Simulation summary

Formula	System	Functional	Remark	Result
bare Ta(110)	bis(ethylcyclopentadienyl)ruthenium adsorbed on a full inhibitor layer of aniline (bound by aniline → C6H6N* + ½ H2; 2.4 per nm²), less one molecule per cell,, 1.23 nm² cell, gas at 10 Pa	transition-state theory on optB88-vdW//r2SCAN+rVV10	not checked against measurements; with estimated vibrations	base-10 logarithm of the equilibrium fractional coverage of the intact adsorbate at 250 °C, without reactions 0.0
bare Ru(0001) surface	reaction C4H11OSi* → CH2* + C3H9OSi* at a full inhibitor layer of methoxytrimethylsilane (bound by SiMe3(OMe) → SiC4H11O* + ½ H2; 2.5 per nm²), surface cell area 1.57 nm²	optB88-vdW//r2SCAN+rVV10	r2SCAN+rVV10 missed its lab check on layers' densities and losses; some of the layer's molecules broke further as it was packed; the products may lie far above their lowest places	ΔE_rxn to the adsorbed products -0.34 eV
bare Cu(111) versus α-cristobalite SiO2(101) with 4.9 Si-H per nm²	initial uptake of tetrakis(ethylmethylamido)hafnium with no inhibitor, precursor pressure at the surface 10 Pa	transition-state theory on optB88-vdW//r2SCAN+rVV10 (no better than guessing on published processes)	r2SCAN+rVV10 missed its lab check on sticking probabilities; first steps on ideal surfaces, not a film's selectivity; the limits are for a further step that takes 1 s or no time; this approach missed its lab check on selectivity; uptake on Cu(111) may be too high	lower limit of log10 of the uptake rate on Cu(111) divided by that on cristobalite terminated with H at 150 °C 7.7; lower limit of log10 of the uptake rate on Cu(111) divided by that on cristobalite terminated with H at 250 °C 8.1; lower limit of log10 of the uptake rate on Cu(111) divided by that on cristobalite terminated with H at 350 °C 8.1; upper limit of log10[r(Cu(111))/r(H-terminated cristobalite)] at 150 °C 14.9; upper limit of log10[r(Cu(111))/r(H-terminated cristobalite)] at 250 °C 14.0; upper limit of log10[r(Cu(111))/r(H-terminated cristobalite)] at 350 °C 13.0
native cobalt oxide, modelled as wurtzite CoO(0001) with 5.7 bridging OH/nm²	reaction [C4H9S]* + MoO2Cl2 → Cl* + [C4H9S]MoO2Cl at a full inhibitor layer of butanethiol (bound by BuSH + OH* → C4H9S* + H2O; 5.7 per nm²), less one molecule per cell,, surface cell area 1.40 nm²	rev-vdW-DF2//r2SCAN+rVV10	not checked against measurements; its electronic state is in doubt; other bonds change too; this method nearly closes the oxide's gap	ΔEr for forming the adsorbed products from the non-interacting reactants -0.25 eV